Simulation summary

[r2SCAN+rVV10] initially bare amorphous InGaZnO4, after adsorbing 7.7 HF per nm², 1.16 nm² cell (remark: a rebuilt layer, which a real surface needn't reach; one patch of a glass that a learned potential made): no. of broken back bonds (whole cell) = 7
[B2GP-PLYP-D3(BJ)//ωB97X-D3(BJ)] the gas-phase ion-pair formation e⁻ + BCl3(AsH3) → BCl3⁻ + AsH3⁺ + e⁻ (remark: not checked against measurements): thermochemical threshold Eth(0 K) = 9.18 eV
[r2SCAN+rVV10] Mo_6 cluster supported on a WSe2 monolayer, prior to any reaction with the substrate (remark: this method missed its lab check; the program warned about an electronic state): energy of the heaped or upright form less the flat-lying form = -2.11 eV
[HSE06 on r2SCAN+rVV10 geometries] cation–anion codoped Pca2₁ ZrO2 (Y on 12.5% of cation sites, F on 6.25% of anion sites), fully relaxed, one Zr28Y4O60F4 SQS, lowest unconstrained polarization switching pathway found for 32 f.u.: computed energy gap (at the transition state) = 5.63 eV
[HSE06 on r2SCAN geometries] SiGe (F-43m) with Sb on 6.25% of the Ge sites (1.5×10²¹ cm⁻³), ordered alloy, periodic array of neutral dopants, at the undoped r2SCAN lattice, no spin-orbit coupling (remark: this method missed its lab check; the sampled k-points may miss some valleys): optical mass m_opt with the donors replaced by host atoms and jellium at the same free-electron count = 0.374 m_e, bare free-carrier plasmon energy of the impurity-free host with the same number of added electrons in jellium = 2.32 eV
[rev-vdW-DF2] reaction Ti(N(CH3)2)4(g) + 4 SiHCl3(g) → TiSi2(s) + 2 SiCl4(g) + 4 CH3NCH2(g) + 2 H2(g) + 4 HCl(g) (remark: this method missed its lab check, putting depositions too far uphill): E_elec(products) − E_elec(reactants) = 7.90 eV, ΔG at 200 °C with each gas at 1 bar = 2.78 eV, ΔG at 300 °C with each gas at 1 bar = 1.86 eV, ΔG at 400 °C with each gas at 1 bar = 0.95 eV
[PBEsol + Boltzmann transport] D022 Al3Hf (space group I4/mmm), D022 structure (remark: the same calculation in r2SCAN missed its lab check): ρph along the a axis at 373 K = 12.5 uOhm cm, electrical resistivity due to phonon scattering at 373 K, current along c = 13.4 uOhm cm, phonon-limited electrical resistivity at 373 K, averaged over directions = 12.8 uOhm cm
[LAK on r2SCAN geometries] amorphous In-Ga-Zn-O (In:Ga:Zn = 5:1:6), O atom (bonded to 1 In and 3 Zn; 3.43 Å from the defect) at an O vacancy (charge 0; the missing O was bonded to 1 In, 1 Ga and 2 Zn; nearest metals Ga at 1.7 Å, In at 1.8 Å, Zn at 1.9 Å, Zn at 2.8 Å and Zn at 2.9 Å) (remark: such values missed their lab check; a learned potential made the glass; the sign means little, as η is near 1): ¹⁷O quadrupole coupling constant (C_Q) = -3.26 MHz
[HSE06] CuLa2Ge6 (space group No. 38), r2SCAN-optimized geometry with lattice parameters b < a < c: Sharvin conductance per unit area through the (111) plane = 0.310 ×10¹⁵ S/m²
[PBE0-D3(BJ)//ωB97X-D3(BJ)] gas-phase dissociative electron attachment e⁻ + iPr-fmd → (CH3)2CHNCH + NiPr⁻, parent molecule: the neutral radical of the N,N'-diisopropylformamidinato ligand (remark: not checked against measurements): thermochemical threshold Eth(0 K) = 3.44 eV
[LDA on r2SCAN+rVV10 geometries] 180° DW on (010) in o-Hf0.5Zr0.5O2 (Pca21), with the tetragonal pattern reversed and the polar layers in register, which is locally Pbca, cations ordered in planes that alternate along c, at -1% biaxial strain across the polar axis (remark: not checked against measurements): domain wall energy per unit area = -48.3 mJ/m², barrier for the whole domain wall to move one step, with oxygen crossing the cation plane = 213.3 mJ/m²
[HSE06//r2SCAN+rVV10] bixbyite Y2O3(111) with 3.1 bridging OH nm⁻², after Cl substitution of 3.1 OH nm⁻², 1.94 nm² surface cell: VBM of the upper half of the slab vs. vacuum = -7.59 eV, lowest unoccupied state in the upper half of the slab, referenced to the vacuum level = -2.03 eV
[transition-state theory on HSE06-D3(BJ)//r2SCAN+rVV10] amorphous Si3N4 surface with 4.3 NH2 nm⁻² and 4.3 NH nm⁻², reaction N-H* + SiMe3(NEt2) → N-SiMe3* + HNEt2 (SiMe3(NEt2) = (diethylamino)trimethylsilane), lateral cell area 1.16 nm², under 10 Pa of gas (remark: r2SCAN+rVV10 missed its lab check on sticking probabilities; its edge-sharing tetrahedra may be unusually reactive; one patch of a glass that a learned potential made; the slab has a lower form): log10 of the site-normalized net reaction rate in s⁻¹ at 150 °C, with competing channels neglected = -11.6, log10 of the site-normalized net reaction rate in s⁻¹ at 250 °C, with competing channels neglected = -10.0, log10 of the site-normalized net reaction rate in s⁻¹ at 350 °C, with competing channels neglected = -8.9, log10 of the site-normalized net reaction rate in s⁻¹ at 450 °C, with competing channels neglected = -8.1
[r2SCAN+rVV10//rev-vdW-DF2] cyclo[C(CH)CCCHCH]* → CHC(C)CHCHC* on the Si-terminated (111) slab of NiSi2 (remark: not checked against measurements; the surface itself rearranges): surface reaction energy ΔE, each adsorbate in its own cell = 0.88 eV
[LAK on r2SCAN geometries] amorphous In-Ga-Zn-O (In:Ga:Zn = 2:3:1), O atom (bonded to 3 Ga; 3.63 Å from the defect) at an O vacancy holding one H (charge +1; as H on metal; the missing O was bonded to 1 In, 2 Ga and 1 Zn; nearest metals Ga at 2.0 Å, Ga at 2.2 Å, Zn at 2.2 Å, In at 2.6 Å and Ga at 2.9 Å) (remark: such values missed their lab check; a learned potential made the glass; includes a lasting rearrangement of the glass): ¹⁷O quadrupole coupling constant (C_Q) = 4.58 MHz
[HSE06 ΔSCF] nitrided 4H-SiC/SiO2 stack with (0001) and (000-1) interfaces, C atom (bonded to 1 H at 1.11 Å and 3 Si at 1.90 to 1.97 Å; bonded to the added H; 3.8 Å into the 4H-SiC from the interface at the Si face (0001) of 4H-SiC) at interstitial H (charge +1; 4.5 Å into the 4H-SiC from the interface at the Si face (0001) of 4H-SiC) in a stack (remark: atoms' shifts narrowly missed their lab check; one small model of the interface): ΔEB(C 1s) relative to the same atom in the defect-free system = 1.59 eV
[PBEsol (partly with r2SCAN force constants) + T-matrix and Boltzmann transport] wurtzite ZnO (space group No. 186), substitutional F on the O site, charge +1, defect conc. 1E20 cm-3, w/o free-carrier scattering (remark: the same calculation in r2SCAN missed its lab check on dopants that give free carriers; the defect's scattering is probably a little low): lattice thermal conductivity perpendicular to the c axis at room temperature = 38.0 W/mK, κL ∥ c at room temperature = 40.5 W/mK
[r2SCAN on r2SCAN+rVV10 geometries] (111)-oriented bixbyite In2O3 with a bare surface, surface In atom (bonded to 5 O, and to N of the adsorbate; 0.7 Å below the adsorbate-free surface's top heavy atom; one of 2 alike) beside the adsorbed product of the step SiMe3(NMe2) → SiMe3* + NMe2*, adsorbate coverage of 0.56 per nm² (remark: the product may have lower forms): Bader effective charge of indium in the ground state = 1.88 e, Bader charge on In in the core-hole state, including the charge of the hole = 2.27 e, initial-state In 3d5/2 CLS range over like atoms (max − min) = 0.27 eV
[HSE06 on r2SCAN+rVV10 geometries] ZrO2 with the monoclinic P21/c structure, Al acceptors on 6.25% of the cation sublattice, O-site vacancies (1.56%) providing charge compensation, epitaxial constraint: polar phase (001), biaxial strain +2%, orientation of lowest energy for this phase, 1 SQS, Zr30Al2O63 (remark: not checked against measurements; the polar phase is strongly distorted): ΔE_HOMO relative to the polar Pca2_1 film, aligned at the anions = 0.06 eV, conduction-band offset relative to the polar Pca21 film (anion-aligned) = 0.29 eV
[rev-vdW-DF2] delta-HfN (remark: not checked against measurements): ΔGf(200 °C) from Hf(s) and N2(g, 1 bar), harmonic approximation = -1.624 eV atom⁻¹, ΔGf(300 °C) from Hf(s) and N2(g, 1 bar), harmonic approximation = -1.576 eV atom⁻¹, ΔGf(400 °C) from Hf(s) and N2(g, 1 bar), harmonic approximation = -1.530 eV atom⁻¹
[PBEsol on HSE06 geometries] GeO2 film on the Ge(111) substrate, mean line of the regular O atoms inside the amorphous GeO2 in a stack (remark: one small model of the interface): RMS deviation of per-atom initial-state O 1s shifts from their mean = 0.15 eV
[HSE06 on r2SCAN geometries] amorphous In-Ga-Zn-O (In:Ga:Zn = 4:1:1), nearest metal to an H on metal at an O vacancy holding two H (charge 0) (remark: such values missed their lab check, which had only other elements; a learned potential made the glass; most sites include a lasting rearrangement of the glass): mean magnitude of the ¹¹⁵In quadrupolar coupling constant C_Q over 5 sites where that atom is In = 204 MHz, ¹¹⁵In quadrupole coupling e²qQ/h (C_Q), smallest magnitude among 5 sites occupied by In = 78 MHz, max abs(C_Q) for ¹¹⁵In over 5 sites where that atom is In = 270 MHz, site-to-site variation in the absolute ¹¹⁵In quadrupole coupling constant C_Q (1σ, 5 indium sites) = 74 MHz
[LDA] Hf0.25Zr0.75O2 with the monoclinic P21/c structure, Y acceptors on 12.5% of the cation sublattice, O-site vacancies (3.12%) providing charge compensation, unstressed, disorder represented by a single Zr21Hf7Y4O62 quasirandom cell (remark: not checked against measurements): ε∞ (mean) = 5.03
[RPBE on r2SCAN geometries] NbN (space group P-6m2), Ru migration by the interstitial mechanism (remark: not checked against measurements): migration energy in the (001) plane = 1.51 eV, migration energy for three-dimensional diffusion = 2.23 eV, E_sol of Ru at the highest saddle point (μ_Ru = E_bulk) = 11.43 eV
[HISS] oxygen vacancy in amorphous In–Ga–Zn–O (In:Ga:Zn = 1:3:2), 168-atom supercell, sample 2, EF at the CBM, referenced to ½O2 (remark: a learned potential made the glass; not checked against measurements; corrected for the glass's own relaxation): formation energy E^f[X^q] of the lowest-energy site, q = +2 = 3.57 eV
[r2SCAN+rVV10] pyrrole adsorbed on bare CoSi2(111), ending in a Si-Co-Si trilayer, undissociated, 0.91 molecules/nm² (remark: not checked against measurements): binding energy to the surface (negative if bound) = -0.93 eV
[PBEsol] the Σ87 (11 -7 2)[11-2] symmetric tilt grain boundary in bcc W (remark: the same calculation in r2SCAN missed its lab check): grain boundary energy per unit area = 2.782 J/m^2
[PBE0-D3(BJ)/SMD//B3LYP-D4 with no outer waters] aqueous conversion of [Hf(HPO4)(OH)2(H2O)3] (pentagonal bipyramidal, singlet, ligand bound by 2 phosphoryl O, protonated at phosphoryl O) to [Hf(HPO4)(OH)2(H2O)3] (octahedral, singlet, ligand bound by 1 phosphoryl O, protonated at phosphoryl O), ligand, in any protonation state: phosphate (remark: not checked against measurements): ΔG°(25 °C) = 0.7 kJ/mol
[LDA] zb-Al0.67Sc0.33N:Lu with Lu on 16.7% of cation sites, unstressed, disorder represented by a single Al24Sc16Lu8N48 quasirandom cell (remark: not checked against measurements): a-axis lattice constant = 4.608 Å
[r2SCAN on r2SCAN+rVV10 geometries] a free-standing (100) film of 6 cation layers cut from polar orthorhombic (Pca21) ZrO2, polar axis c, 1×2 cell, bare, doped with 1 Al for Zr and 1 interstitial H per 51 Å² cell, dopants in the outermost cation layer (remark: the same calculation in r2SCAN+rVV10 missed its lab check; the doped film is only metastable; the doped film is only metastable with the dopants in the middle): dopant site energy relative to the mid-film position (negative = more stable) = -1.541 eV per Al
[transition-state theory on optB88-vdW//r2SCAN+rVV10] amorphous Al2O3 surface with an OH density of 7.2 nm⁻², tetrakis(dimethylamido)molybdenum adsorbed on a full inhibitor layer of (dimethylamino)trimethylsilane (bound by SiMe3(NMe2) + H* → SiC3H9* + C2H7N; 2.7 per nm²), less one molecule per cell,, 1.11 nm² supercell (remark: not checked against measurements; one patch of a glass that a learned potential made; the slab has a lower form; with estimated vibrations): Arrhenius desorption activation energy of the intact molecule at 250 °C = 1.07 eV, log10 of the molecular desorption rate constant in s⁻¹ at 150 °C = 5.9, log10 of the molecular desorption rate constant in s⁻¹ at 250 °C = 8.3, log10 of the molecular desorption rate constant in s⁻¹ at 350 °C = 10.0
[RPBE ΔSCF on r2SCAN+rVV10 geometries] bare (110)-oriented molybdenum surface, C atom (in C2H6N; bonded to 3 H and N; one of 2 alike) of the adsorbed product of the step SiMe3(NMe2) → SiMe3* + NMe2*, adsorbate coverage of 0.89 per nm² (remark: its lab check passed, but had no case like this; the product may have lower forms): C 1s XPS peak position on a Fermi-referenced binding-energy scale calibrated with one measured line = 285.35 eV